First-principles data

A surface Mo atom (bonded to 10 Mo, and to C of the adsorbate; level with the adsorbate-free surface's top heavy atom; one of 8 alike) beside the adsorbed product of the step AlMe* → Al* + Me* (earlier: AlMe3 monomer dissociates at its bond to Me, then the fragment gives Me to the face) on bare Mo(110) slab (adsorbed at a surface density of 0.89 × 10¹⁴ per cm²) was studied in PBEsol ΔSCF on r2SCAN+rVV10 geometries (remark: its lab check passed, but had no case like this; the product may have lower forms), where its Mo 3d5/2 core-electron binding energy (CEBE) from E_F on a scale anchored to one measured line equals 227.73 eV and its Mo 3d5/2 BE shift from the substrate signal equals -0.17 eV.